Computed values

At the PBEsol level, cubic BYNO (Ba2YNbO6) (Fm-3m) (+1% isotropic strain within the (111) plane) (remark: doubtful: the result may have an error that comes from the set-up or the analysis) shows a directional harmonic mean hole mass ⟨1/mh*⟩⁻¹ of 1.469 m_e.
At the PBEsol level, cubic LaSnAlTiO6 (F-43m) (-1.2% strain applied along the [001] axis) (remark: doubtful) shows a directional harmonic mean hole mass ⟨1/mh*⟩⁻¹ of 0.602 m_e.
According to rSCAN, monoclinic GeSi2N4 (P21/m) has a directional harmonic mean hole mass ⟨1/mh*⟩⁻¹ of 1.121 m_e.
According to r2SCAN, tetragonal Ga4Al3As6Sb (I-4m2) has a directional harmonic mean hole mass ⟨1/mh*⟩⁻¹ of 0.192 m_e.
At the GLLB-SC level, tetragonal BaPbZr2O6 (P4/mmm) (remark: doubtful) shows a directional harmonic mean hole mass ⟨1/mh*⟩⁻¹ of 1.915 m_e.
At the PBEsol level, monoclinic ordered PbSe0.4Te0.6 (C2/m) (-0.5% isotropic strain within the (001) plane) (remark: doubtful) shows a directional harmonic mean hole mass ⟨1/mh*⟩⁻¹ of 0.102 m_e.
According to mBJ, trigonal AlNO4 (P3221) (remark: doubtful) has a directional harmonic mean hole mass ⟨1/mh*⟩⁻¹ of 7.888 m_e.
According to PBE, monoclinic MgZn2O3 (Cm) (+1% isotropic strain within the (001) plane) has a directional harmonic mean hole mass ⟨1/mh*⟩⁻¹ of 0.702 m_e, a strain energy Es of 1.516 meV per atom and a direction-averaged in-plane stress σip (positive for tension) of 1.995 GPa.